DFT results

Formula, Symmetry, Case, Functional, Remark, ²⁹Si principal hyperfine coupling constant (smallest in magnitude) [MHz], ²⁹Si principal hyperfine coupling constant (intermediate in magnitude) [MHz], ²⁹Si principal hyperfine coupling constant of largest magnitude [MHz]
4H-SiC, "P63mc, #186", "fluorine–beryllium complex (F_i–Be_Si), 4H polytype, charge 0, spin 1/2, on the hexagonal site of Si, about Cs symmetry, nucleus: Si with 4 C at 1.88 to 1.89 Å, 4.54 Å from the atom with the most spin", HSE, the isotropic part lacks core polarization, -6.42, -6.56, -11.6
diamond cubic Si, -, "manganese–gallium complex (Mn_i–Ga_Si), charge +1, spin 5/2, about C3v symmetry, nucleus: Si with 4 Si at 2.35 to 2.36 Å, 4.62 Å from the atom with the most spin, mean of 3 alike", HSE, the isotropic part lacks core polarization, -1.23, -1.30, -2.05
alpha-quartz SiO2, -, "hafnium–boron complex (Hf_Si–B_Si), charge 0, spin 1/2, about C1 symmetry, nucleus: Si with 4 O at 1.60 to 1.65 Å, 3.02 Å from the atom with the most spin", HSE, the isotropic part lacks core polarization, 12.8, 14.1, 15.2